Computed values

Within r2SCAN+rVV10//rev-vdW-DF2, CH3CH(CH3)OH(ads) → CH3CH(CH3)O(ads) + H(ads) on Ru(0001) with 1.3 nm⁻² of preadsorbed 1,5-cyclooctadiene (1.59 nm² cell, cod: 1,5-cyclooctadiene) (remark: the same calculation in rev-vdW-DF2 missed its lab check on clean surfaces' barriers; the clean surface's cell may differ in width) is found to have a ΔEa,app (covered − clean), with gas-phase reference states of 0.03 eV.
Within HSE06 on r2SCAN geometries, Zn-site-doped ZnO (P63mc, [As]/([As]+[Zn]) = 2.78%, N_As = 1.2×10²¹ cm⁻³) (q = 0 dopants in a periodic supercell, undoped-host r2SCAN lattice parameters, site symmetry Cs, scalar-relativistic) (remark: not checked against measurements; another form is close in energy, and other methods may prefer it) is found to have a cell volume times rms matrix element of the dopant potential between conduction states separated by 0.60 Å⁻¹ and lying 1.05 eV from the band edge of 160 eV Å³.
W(110) slab, initially bare, with Br surface coverage of 1.2 atoms per square nanometre (0.85 nm² supercell) was studied in rev-vdW-DF2//r2SCAN+rVV10 (remark: r2SCAN+rVV10 missed its lab check on level shifts), where its vacuum level relative to the Fermi level equals 4.74 eV and its Φ(modified) − Φ(unmodified) equals -0.26 eV.
Within DD-r2SCAN, Si on Hf's site in HfO2 in Pca21 (net spin 1 μB at charge +1 and 0 μB at charge 0) (remark: such values missed their lab check) is found to have an Eem for electron capture at q = +1 (vertical, if radiative) of 3.66 eV and a vertical valence-band-to-defect transition energy, initial charge +1 of 3.21 eV.
Ca on Ga's site next to Si on Ga's site in β-Ga2O3 in C2/m (charge 0, on the Ga site with 6 O at 1.94 to 2.07 Å and the Ga site with 4 O at 1.84 to 1.87 Å) was studied in r²SCAN (remark: such values missed their lab check), where its O 1s EB(defective) − EB(pristine) in the initial-state picture for an atom 0.9 Å from the defect centre equals -0.06 eV, its O 1s EB(defective) − EB(pristine) in the initial-state picture for an atom 2.2 Å from the defect centre equals 0.50 eV, its O 1s EB(defective) − EB(pristine) in the initial-state picture for an atom 2.4 Å from the defect centre equals -0.78 eV, its O 1s EB(defective) − EB(pristine) in the initial-state picture for an atom 2.5 Å from the defect centre equals -0.48 eV, its O 1s EB(defective) − EB(pristine) in the initial-state picture for an atom 2.8 Å from the defect centre equals 0.45 eV and its O 1s EB(defective) − EB(pristine) in the initial-state picture for an atom 2.9 Å from the defect centre equals 0.17 eV.
Within r2SCAN+rVV10, the reaction Ti-O + H2S → Ti-SH + H-O of one molecule with one Ti-O bond in amorphous TiO2 (at one 1.96 Å bond picked as typical, with the attacked Ti bonded to 6 O, and the leaving O to 3 Ti at angles of 99° and 102° to the bond) (remark: a learned potential made the glass; other bonds change too; the attacked bond doesn't fully break) is found to have a ZPE of the transition state minus that of the free gas and the empty glass of 0.07 eV and a zero-point contribution to the energy of reaction (referenced to the isolated molecule and pristine glass) of 0.18 eV.
Cleavage through a sheet of Ge on Ir sites in the (111) plane of cubic Ir in Fm-3m, #225 (Ge coverage 3.91 atoms nm⁻² or 1 per 4 primitive 1×1 cells, no net cell charge, cleavage through a 2.22 Å interlayer gap) was studied in r²SCAN, where its energy per unit area to pull the two half-crystals rigidly apart by 0.25 Å equals 0.492 J/m^2, its energy per unit area to pull the two half-crystals rigidly apart by 0.45 Å equals 1.201 J/m^2, its energy per unit area to pull the two half-crystals rigidly apart by 0.65 Å equals 1.909 J/m^2, its energy per unit area to pull the two half-crystals rigidly apart by 0.9 Å equals 2.653 J/m^2, its energy per unit area to pull the two half-crystals rigidly apart by 1.4 Å equals 3.618 J/m^2 and its energy per unit area to pull the two half-crystals rigidly apart by 2.2 Å equals 4.244 J/m^2.
An O atom (bonded to 2 In and 1 Ga; to 3 In and 1 Ga without the defect; 3.72 Å from the defect) at interstitial H (charge +1; as a hydroxyl; nearest metals In at 2.5 Å, In at 2.6 Å, In at 2.7 Å, Ga at 2.8 Å and Ga at 2.8 Å) in In-Ga-O in the amorphous phase (In:Ga at. ratio 1:1) was studied in HSE06 on r2SCAN geometries (remark: such values missed their lab check; a learned potential made the glass; includes a lasting rearrangement of the glass), where its ¹⁷O QCC (C_Q) equals 3.06 MHz.
Within r²SCAN, a germanium dopant on a niobium site in tetragonal Nb4N3 in I4/mmm, #139 (lowest of the nonequivalent sites, elemental-reference or zero-vacancy-energy bounds for the rich limits, equilibrium with other compounds disregarded) (remark: not checked against measurements) is found to have a defect formation energy of dissolved Ge, Nb-rich chemical potentials, bulk Ge reference of 2.92 eV and a defect formation energy of dissolved Ge, N-rich chemical potentials, bulk Ge reference of 1.29 eV.
Within DD-PBE0 on HSE06 geometries, the titanium-phosphorus pair (Ti(Hf)–P(Si)) in zircon-type HfSiO4 (q = -3, S = 1, approximate C1 symmetry) is found to have a total spin population on the Hf atoms of 0.02 electrons, a total spin population on the O atoms of 0.22 electrons, a total spin population on the P atoms of 0.01 electrons, a total spin population on the Si atoms of 0.02 electrons and a total spin population on the Ti atoms of 1.73 electrons.
N3≡Ga• + OH near the polar-face SiO2/Al0.25Ga0.75N interface (0.5 Å from interface 1 on the Al0.25Ga0.75N side, metal-face Al0.25Ga0.75N(0001) in contact with SiO2) was studied in HSE (remark: one site in one model; the site was built around H, so may be tight; a lower structure may be missing; the passivant also bonds to other atoms; not checked against measurements), where its binding energy with respect to a gas-phase OH radical, positive when bound, with charge q = 0 before and after equals 5.26 eV, its OH binding energy (positive = bound), free-radical reference, Fermi level at the top of the Al0.25Ga0.75N valence band equals 2.10 eV, its Eb (>0 bound, free OH radical reference) at midgap EF of Al0.25Ga0.75N equals 3.96 eV and its E_bind (> 0 for bound) with respect to free OH•, EF at CBM(Al0.25Ga0.75N) equals 5.21 eV.
Within HSE, a vacant Si site near the interface of SiO2 on 4H-SiC(1-100) (in 4H-SiC, d = 5.6 Å from interface 2, site CN = 4 (C)) (remark: one site in one model; one charge is only metastable; this method missed its lab check) is found to have a Franck–Condon level for -3 → -4 above the valence band top of 4H-SiC of 3.77 eV, a reorganization energy in the final charge state, q = -3 → -4 of 0.42 eV, a Franck–Condon level for -4 → -3 above the valence band top of 4H-SiC of 2.96 eV, a reorganization energy in the final charge state, q = -4 → -3 of 0.39 eV and a ΔQ (-3/-4) of 0.9 amu^½ Å.
An O atom (neighbours Zn at 1.84 Å (which has 4 O), Zn at 1.88 Å (4 O), Zn at 1.89 Å (4 O); 3.46 Å from the defect) at an O vacancy holding one H (charge -1; as H on metal; the missing O was bonded to 4 Zn; nearest metals Zn at 1.6 Å, Zn at 1.8 Å, Zn at 2.1 Å, Zn at 2.3 Å and Zn at 3.1 Å) in Ga-Zn-O in the amorphous phase (Ga:Zn at. ratio 1:5) was studied in LAK on r2SCAN geometries (remark: such values missed their lab check; a learned potential made the glass; it may ionize in a larger cell; metals trap two of the electrons, and in HSE06 such forms are almost never as stable as charge +1), where its ¹⁷O QCC (C_Q) equals 4.28 MHz and its η (EFG) equals 0.19.
The band of the twist of CH2 bonded to C and N (mixed with the wag of CH2 bonded to two C; the higher in wavenumber of 2 such; one mode per cell) at the reacting site after the step O-H* + SiMe3(NC4H8) → O-SiMe2(NC4H8)* + CH4 on Q³ α-cristobalite SiO2(101) surface (4.9 SiOH nm⁻²) (1.6 nm² surface cell) was studied in rev-vdW-DF2 (remark: not checked against measurements; the product may have lower forms), where its IR band intensity per simulation cell (electric field along the surface normal) equals 0.0 km/mol.
Within HSE06 ΔSCF on r2SCAN+rVV10 geometries, an F atom (bonded to H, and to Zr of the surface; donating an H bond to O) of intact adsorbed HF on hydroxylated monoclinic ZrO2(-111), with 4.5 bridging OH per nm² (coverage 0.75 per nm²) (remark: its lab check passed, but had no case like this; at best metastable, as a reacted form is lower) is found to have a F 1s core ionization energy (relative to the vacuum level of the surface with no adsorbate, calibrated using one experimental peak) of 690.19 eV.
A niobium dopant on a gallium site in wurtzite GaN (most stable geometry for each charge state) was studied in HSE (remark: not checked against measurements), where its Fermi level above EV at which the stable charge state changes between +1 and 0, for a hydrostatic volume change of -1.5% equals 3.056 eV, its Fermi level above EV at which the stable charge state changes between +1 and 0, for a hydrostatic volume change of +1.5% equals 3.020 eV, its ε(+1/0) − E_VBM at -2% biaxial (001) strain equals 3.037 eV, its ε(+1/0) − E_VBM at +2% biaxial (001) strain equals 2.904 eV, its defect level E(+1/0) − Ev in the most stable orientation, uniaxially stressed along [100] to -1% strain equals 3.018 eV and its defect level E(+1/0) − Ev in the most stable orientation, uniaxially stressed along [100] to +1% strain equals 3.018 eV.